Simulation summary

A tin-for-tantalum substitution in θ-tantalum(III) nitride was studied in DFT (PBEsol) (remark: a doubtful electronic state; not checked against measurements), where its change in defect formation energy at -1.5% volumetric strain under hydrostatic deformation equals 150 meV, its change in defect formation energy at +1.5% volumetric strain under hydrostatic deformation equals -154 meV, its ΔEf at -2% biaxial strain in the (001) plane equals 142 meV, its ΔEf at +2% biaxial strain in the (001) plane equals -199 meV, its ΔE^f (σ ∥ [100], ε = -1%) equals 37 meV and its ΔE^f (σ ∥ [100], ε = +1%) equals -22 meV.

the gas-phase reaction In(NMe2)3 + NH3 → In(NH2)(NMe2)2 + HNMe2 was studied in r2SCAN-D4//PBE0-D3(BJ) (remark: not checked against measurements; the saddle lies below the separated products; the reactants first form a complex; the barrier from the reactants' complex may be much higher), where its Δ‡H (one step, 298 K, from separated reactants) equals -32.9 kJ mol⁻¹.

Within rev-vdW-DF2, dissociation of adsorbed SiF3N(CH3)2 into SiF2N(CH3)2* and F* on Si-terminated CoSi2(111) (remark: the saddle is mainly another motion than the bond's breaking) is found to have a r(Si···F) of the scissile bond in the transition structure of 1.62 Å, a magnitude of the imaginary frequency at the transition state in the rigid-slab approximation of 78 cm⁻¹, a net adsorbate charge at the transition state from Bader analysis of -0.43 e and a change in forward activation energy on including zero-point energy of 0.00 eV.

Within r2SCAN meta-GGA, SnCuLu (P6_3/mmc) (geometry optimized at the r²SCAN level) is found to have an average Fermi velocity of 6.50 ×10⁵ m/s.